[MGGAC] orthorhombic PtNb2Ta3 in Cmmm: D(E) averaged from about 0.4 eV below to about 0.4 eV above EF = 0.773 states/eV per atom
[r²SCAN+rVV10] monoclinic La6GeBi2Te3 in C2/m, neutral germanium antisite on the tellurium site (site 2 of 2), 36-atom host supercell: D(E) averaged from about 0.4 eV below to about 0.4 eV above EF = 0.321 states/eV per atom
[mBEEF] orthorhombic Pt3Ti3ScY2 in Amm2: D(E) averaged from about 0.4 eV below to about 0.4 eV above EF = 0.944 states/eV per atom
[DFT (r2SCAN)] L12 Pt3Ti, platinum-site lead, 1 in every 24 substituted: D(E) averaged from about 0.4 eV below to about 0.4 eV above EF = 0.891 states/eV per atom
[vdW-DF2] tetragonal GaAlMn8Ti2 in P-4m2: D(E) averaged from about 0.4 eV below to about 0.4 eV above EF = 1.280 states/eV per atom
[DFT (PBEsol)] tetragonal AlAuTi in I4mm: D(E) averaged from about 0.4 eV below to about 0.4 eV above EF = 0.624 states/eV per atom
[DFT (PBEsol)] hexagonal IrV3Zr2 in P63/mmc, zirconium-site hafnium, with 25% hafnium: D(E) averaged from about 0.4 eV below to about 0.4 eV above EF = 1.034 states/eV per atom
[rVV10] orthorhombic Al6CuCo5 in Cmmm: D(E) averaged from about 0.4 eV below to about 0.4 eV above EF = 0.524 states/eV per atom, spin polarisation in the vicinity of the Fermi level = 14.00 %, highest spin moment of any atom = 0.441 Bohr magnetons
[hybrid DFT (HSE06)] Ba2ScPd4Sb3 in P-4m2, Bi substituting for Sb (5-fold site), 6.67% Bi: D(E) averaged from about 0.4 eV below to about 0.4 eV above EF = 0.420 states/eV per atom
[hybrid DFT (HSE06)] trigonal AlTaTi2C2 in P-3m1, carbon-site nitrogen (next to 3 Ta and 3 Ti), 1 in every 16 substituted: D(E) averaged from about 0.4 eV below to about 0.4 eV above EF = 0.261 states/eV per atom
[WC] Y3Zn9Al2 in C2/m, neutral Y vacancy (17-fold site), 28-atom cell: D(E) averaged from about 0.4 eV below to about 0.4 eV above EF = 0.496 states/eV per atom
[OFR2] hexagonal GaIr3Y2 in P63/mmc: D(E) averaged from about 0.4 eV below to about 0.4 eV above EF = 0.617 states/eV per atom
[r²SCAN+SOC] Sr2AuZn4Sn3 in P-4m2: D(E) averaged from about 0.4 eV below to about 0.4 eV above EF = 0.318 states/eV per atom
[DFT (PBEsol)] orthorhombic PtFe2CrZr8 in C222: D(E) averaged from about 0.4 eV below to about 0.4 eV above EF = 1.251 states/eV per atom, spin polarisation in the vicinity of the Fermi level = -0.99 %, ΔE_mix vs. C222 Zr8Fe3Pt and C222 Zr8Cr3Pt = 6.604 meV/atom
[r²SCAN+D3(BJ)] trigonal Pt5Se6Te4 in P-3m1, tellurium-site arsenic (site 2 of 2), 1 in every 12 substituted: D(E) averaged from about 0.4 eV below to about 0.4 eV above EF = 0.312 states/eV per atom
[hybrid DFT (HSE06)] orthorhombic Al3Zn4MgCa2 in C222: D(E) averaged from about 0.4 eV below to about 0.4 eV above EF = 0.355 states/eV per atom
[r²SCAN-L] CrRu2Zn in P4/mmm: D(E) averaged from about 0.4 eV below to about 0.4 eV above EF = 0.877 states/eV per atom
[r²SCAN+rVV10] monoclinic Ga6Fe6Sc in C2/m: D(E) averaged from about 0.4 eV below to about 0.4 eV above EF = 0.466 states/eV per atom, spin polarisation in the vicinity of the Fermi level = 1.48 %, highest spin moment of any atom = 2.437 Bohr magnetons
[DFT (r2SCAN)] tetragonal AlZn3Pt4La2 in P-4m2, neutral zinc-site vacancy (5-fold site), 30-atom host supercell: D(E) averaged from about 0.4 eV below to about 0.4 eV above EF = 0.519 states/eV per atom
[revTPSS] cubic wolfram in Im-3m: D(E) averaged from about 0.4 eV below to about 0.4 eV above EF = 0.517 states/eV per atom
[r²SCAN+rVV10] rhombohedral Cu3Co3S8 in R-3m, neutral sulfur-site vacancy (next to 2 Co and 2 Cu), 28-atom host supercell: D(E) averaged from about 0.4 eV below to about 0.4 eV above EF = 0.448 states/eV per atom
[mTASK] Hf2InN in P63/mmc: D(E) averaged from about 0.4 eV below to about 0.4 eV above EF = 0.303 states/eV per atom
[PBEsol+SOC] cubic PuGe3 in Pm-3m, germanium-site silicon, with 8.33% silicon (remark: not the ground state): D(E) averaged from about 0.4 eV below to about 0.4 eV above EF = 1.227 states/eV per atom, M_tot per cell = 15.88 Bohr magnetons, highest spin moment of any atom = 4.026 Bohr magnetons, magnitude of the largest atomic orbital magnetic moment = 1.929 Bohr magnetons
[DFT (r2SCAN)] tetragonal In6Rh in P4/mmm, indium-site zinc (site 1 of 3), with 2.78% zinc: D(E) averaged from about 0.4 eV below to about 0.4 eV above EF = 0.400 states/eV per atom